Within transition-state theory on r2SCAN+rVV10, tetraisopropoxohafnium adsorbed on a full inhibitor layer of (dimethylamino)trimethylsilane (bound by SiMe3(NMe2) + H* → SiC3H9* + C2H7N; 2.8 per nm²) on amorphous SiO2 with 4.1 OH per nm² (1.45 nm² cell) (remark: not checked against measurements; one patch of a glass that a learned potential made; the slab has a lower form; with estimated vibrations) is found to have a Arrhenius activation energy of molecular desorption (250 °C) of 0.71 eV, a log10 of the prefactor of molecular desorption in s⁻¹ (250 °C) of 19.9, a log10 of the rate constant of molecular desorption in s⁻¹ (150 °C) of 11.3 and a log10 of the rate constant of molecular desorption in s⁻¹ (250 °C) of 13.0.
Tetrakis(dimethylamido)hafnium adsorbed on a full inhibitor layer of butanal (bound by butanal → C4H7O* + ½ H2; 3.8 per nm²), less one molecule per cell, on bare Ru(0001) (1.57 nm² cell) was studied in transition-state theory on r2SCAN+rVV10 (remark: not checked against measurements; with estimated vibrations), where its Arrhenius activation energy of molecular desorption (250 °C) equals 1.24 eV, its log10 of the prefactor of molecular desorption in s⁻¹ (250 °C) equals 23.6, its log10 of the rate constant of molecular desorption in s⁻¹ (150 °C) equals 8.7 and its log10 of the rate constant of molecular desorption in s⁻¹ (250 °C) equals 11.6.